DFT results

crystal; case; method; remark; IIR per cell (E ⊥ surface) [km/mol]
OH-terminated amorphous SiO2 (4.1 OH nm⁻²); band of the antisymmetric deformation of CH3 bonded to O (4 modes per cell) at the reacting site after the step O-H* + O-Hf(OMe)3* → (O)2Hf(OMe)2* + MeOH (earlier: Hf(OMe)4 monomer binds at O-H and loses OMe as MeOH), 1.5 nm² surface cell; rev-vdW-DF2; "not checked against measurements; one small patch, and a learned potential made the glass; the product may have lower forms"; 9.6